| Formula | Space group | Case | Theory | sub-direct-gap refractive index n(589 nm) | Birefringence at 589 nm (if below the direct band gap) |
|---|---|---|---|---|---|
| NaSr4B3N6 | Im-3m, No. 229 | gap: HSE06, wavelength: 589, thickness: 500 | r2SCAN with independent particles and HSE06's gap, at 589 nm | 2.01 | 0.000 |
| CsIO3 | R3m, No. 160 | gap: HSE06, wavelength: 589, thickness: 500 | r2SCAN+rVV10 with independent particles and HSE06's gap, at 589 nm | 1.94 | 0.192 |
| ZnHfN2 | P3m1 | gap: HSE06, wavelength: 589, thickness: 500 | r2SCAN with independent particles and HSE06's gap, at 589 nm | 2.73 | 0.187 |
| GaTeCl | Pnnm, No. 58 | gap: HSE06, wavelength: 589, thickness: 500 | r2SCAN+rVV10 with independent particles and HSE06's gap, at 589 nm | 2.60 | 0.381 |
| Na2SnI4 | P-1, No. 2 | gap: HSE06, wavelength: 589, thickness: 500 | r2SCAN with independent particles and HSE06's gap, at 589 nm | 2.45 | 0.506 |
| CsAuSe | Cmcm, No. 63 | gap: own, wavelength: 589, thickness: 500 | r2SCAN+rVV10 with independent particles and r2SCAN+rVV10's gap, at 589 nm | 2.48 | 0.560 |
| Pb3(CN2)S2 | C2/m, No. 12 | gap: HSE06, wavelength: 589, thickness: 500 | r2SCAN+rVV10 with independent particles and HSE06's gap, at 589 nm | 3.32 | 0.555 |
| cubic perovskite CsCdF3 | Pm-3m | gap: HSE06, wavelength: 589, thickness: 500 | r2SCAN with independent particles and HSE06's gap, at 589 nm | 1.58 | 0.000 |
| GeS2 | P4_2/nmc, No. 137 | gap: HSE06, wavelength: 589, thickness: 500 | r2SCAN with independent particles and HSE06's gap, at 589 nm | 2.45 | 0.025 |
| ZnC4O4 | I-4, No. 82 | gap: HSE06, wavelength: 589, thickness: 500 | r2SCAN with independent particles and HSE06's gap, at 589 nm | 1.93 | 0.618 |
| Li3Ge4Cl11 | C2, No. 5 | gap: HSE06, wavelength: 589, thickness: 500 | r2SCAN+D4 with independent particles and HSE06's gap, at 589 nm | 2.11 | 0.370 |
| TiSnO4 | P2/c | gap: HSE06, wavelength: 589, thickness: 500 | r2SCAN with independent particles and HSE06's gap, at 589 nm | 2.23 | 0.064 |
| antifluorite K2O | - | gap: G0W0, wavelength: 589, thickness: 500 | r2SCAN with independent particles and G0W0's gap, at 589 nm | 1.71 | 0.000 |
| RbKWO4 | C2/m, No. 12 | gap: HSE06, wavelength: 589, thickness: 500 | r2SCAN with independent particles and HSE06's gap, at 589 nm | 1.73 | 0.015 |
| Cs2Sn2S5 | P-43m | gap: G0W0, wavelength: 589, thickness: 500 | r2SCAN+rVV10 with independent particles and G0W0's gap, at 589 nm | 1.93 | 0.000 |
| CsCaTaO4 | R-3 | gap: HSE06, wavelength: 589, thickness: 500 | r2SCAN with independent particles and HSE06's gap, at 589 nm | 1.72 | 0.030 |
| YSeCl | Pmmn | gap: HSE06, wavelength: 589, thickness: 500 | r2SCAN+D4 with independent particles and HSE06's gap, at 589 nm | 2.26 | 0.316 |
| AgSiF5 | I-4, No. 82 | gap: HSE06, wavelength: 589, thickness: 500 | r2SCAN with independent particles and HSE06's gap, at 589 nm | 1.46 | 0.021 |
| Ca3SbH(BH4)2 | P2_1, No. 4 | gap: HSE06, wavelength: 589, thickness: 500 | r2SCAN with independent particles and HSE06's gap, at 589 nm | 2.34 | 0.030 |
| PbTiO3 | R3m | gap: HSE06, wavelength: 589, thickness: 500 | r2SCAN+rVV10 with independent particles and HSE06's gap, at 589 nm | 2.61 | 0.121 |
| scheelite-type KReO4 | - | gap: HSE06, wavelength: 589, thickness: 500 | r2SCAN with independent particles and HSE06's gap, at 589 nm | 1.87 | 0.004 |
| LiGaCl4 | I-4 | gap: HSE06, wavelength: 589, thickness: 500 | r2SCAN+rVV10 with independent particles and HSE06's gap, at 589 nm | 1.69 | 0.002 |
| SbBO3 | P21 | gap: HSE06, wavelength: 589, thickness: 500 | r2SCAN with independent particles and HSE06's gap, at 589 nm | 1.96 | 0.221 |
| CaC4O4 | C2/m, No. 12 | gap: HSE06, wavelength: 589, thickness: 500 | r2SCAN with independent particles and HSE06's gap, at 589 nm | 1.87 | 0.572 |
| TlNbWO6 | Ima2, No. 46 | gap: HSE06, wavelength: 589, thickness: 500 | r2SCAN with independent particles and HSE06's gap, at 589 nm | 2.28 | 0.147 |
| rhombohedral BaTiO3 | R3m, No. 160 | gap: G0W0, wavelength: 589, thickness: 500 | r2SCAN+rVV10 with independent particles and G0W0's gap, at 589 nm | 2.27 | 0.066 |
| Ba2SbO4 | C2/m, No. 12 | gap: HSE06, wavelength: 589, thickness: 500 | r2SCAN with independent particles and HSE06's gap, at 589 nm | 2.44 | 0.403 |
| CaSiN2 | Pna2_1, No. 33 | gap: HSE06, wavelength: 589, thickness: 500 | r2SCAN+rVV10 with independent particles and HSE06's gap, at 589 nm | 2.11 | 0.019 |
| Li2AlO2F | P-3m1, No. 164 | gap: HSE06, wavelength: 589, thickness: 500 | r2SCAN with independent particles and HSE06's gap, at 589 nm | 1.59 | 0.018 |
| MgBe2Cl6 | C2, No. 5 | gap: HSE06, wavelength: 589, thickness: 500 | r2SCAN+rVV10 with independent particles and HSE06's gap, at 589 nm | 1.70 | 0.008 |
| CsRbS | Pnma, No. 62 | gap: HSE06, wavelength: 589, thickness: 500 | r2SCAN+rVV10 with independent particles and HSE06's gap, at 589 nm | 1.99 | 0.028 |
| Pb2(BO3)F | P1, No. 1 | gap: HSE06, wavelength: 589, thickness: 500 | r2SCAN with independent particles and HSE06's gap, at 589 nm | 2.07 | 0.155 |